{"compound": "LiSe6Te2Tl3", "space_group": "No. 12", "method": "r2SCAN+rVV10", "average QTAIM atomic volume of Li [Å^3]": 4.0, "average QTAIM atomic volume of Tl [Å^3]": 28.9, "average QTAIM atomic volume of Te [Å^3]": 22.9, "average QTAIM atomic volume of Se [Å^3]": 30.8}